Computed values

| Compound | Space group | Case | Method | Remark | Nuclear quadrupole coupling constant (NQCC) of gallium-69 [MHz] | Spin density integrated over the atom's Voronoi cell [electrons] |
|---|---|---|---|---|---|---|
| wurtzite GaN | #186 | pair made of Li substituting for Ga and the F interstitial (Li_Ga–Fᵢ), charge -2, spin 1/2, about Cs symmetry, nucleus: Ga with 4 N at 1.88 to 1.97 Å, 1.88 Å from the atom with the most spin | DD-PBE0 on HSE06 geometries | - | 19.9 | -0.002 |
| beta-Ga2O3 | C2/m | Br on O's site, charge +2, spin 1/2, on the O site with 3 Ga at a mean 1.91 Å, about C1 symmetry, nucleus: Ga with 4 O at 1.80 to 1.93 Å, 1.93 Å from the atom with the most spin | DD-PBE0 on HSE06 geometries | this charge is never the stable one | 31.6 | -0.007 |